gas-phase oxidative addition Mo(CH2CHCH2)Cp(CO) + NH3 → MoH(CH2CHCH2)(NH2)Cp(CO)
functional: ωB97X-D3(BJ)
Hirshfeld (stockholder) charge of molybdenum in the product: 0.51 e

monoclinic indium gallium zinc oxide (InGaZnO₄) (P2/m, monoclinic), Zn_In center, Ga and Zn ordered in rows, charge +1, spin 1, on the In site with 6 O at a mean 2.19 Å, about Cs symmetry, nucleus: Zn with 6 O at 2.05 to 2.24 Å, part of the defect, 2.09 Å from the atom with the most spin
functional: HSE06
CQ(⁶⁷Zn): 12.8 MHz
EFG asymmetry (Vxx − Vyy)/Vzz: 0.79
site spin magnetisation (Voronoi-cell integration): 0.028 electrons
net s-electron spin within the atom's projector augmented-wave sphere: -0.023 electrons
Np↑ − Np↓ in the atom's PAW sphere: -0.012 electrons
atomic d spin population ρd (PAW sphere): 0.064 electrons